DFT results

PBEsol on r2SCAN+rVV10 geometries run on free-standing (101) slab of polar orthorhombic (Pca21) HfO2 with 8 cation layers, polar axis c, at +1.5% biaxial strain, bare (remark: not checked against measurements; includes the effect of the field from its faces' net charge; it may have no barrier to the lower form; only metastable) finished: (E_slab − N·E_bulk)/(2A), with E_bulk at the same strain as the slab = 1.879 J/m^2, ΔE vs. unstrained bulk m-phase (P21/c) = 626.4 meV per cation
one-shot HSE06 on r2SCAN+rVV10 orbitals and geometries run on a free-standing (101) film of 8 cation layers cut from polar orthorhombic (Pca21) ZrO2, polar axis c, bare (remark: not checked against measurements; includes the effect of the field from its faces' net charge; it may have no barrier to the lower form; only metastable) finished: slab energy in excess of the bulk crystal divided by the total area of both surfaces = 1.780 J/m^2, relative energy ΔE referenced to monoclinic P21/c bulk = 577.4 meV per cation